Simulation summary

At the r²SCAN ΔSCF on r²SCAN+rVV10 geometries level, a C atom (in C12H14Hf; bonded to 3 H and C; one of 2 alike) of the adsorbed product of the step O-Hf(MeCp)2(OMe)* + H → O-Hf(MeCp)2* + MeOH (earlier: Hf(MeCp)2Me(OMe) binds at O-H and loses Me as CH4) on α-cristobalite SiO2(101) surface with 4.9 single silanol groups per nm² (θ = 0.61 nm⁻²) (remark: not checked against measurements; the product may have lower forms) shows a core-level C 1s binding-energy shift (relative to C bonded to 3 H and C in gaseous Hf(MeCp)2Me(OMe)) of -0.25 eV, an initial-state part of the C 1s shift (relative to C bonded to 3 H and C in gaseous Hf(MeCp)2Me(OMe)) of 0.40 eV and a final-state (screening) part of the C 1s shift (relative to C bonded to 3 H and C in gaseous Hf(MeCp)2Me(OMe)) of -0.65 eV.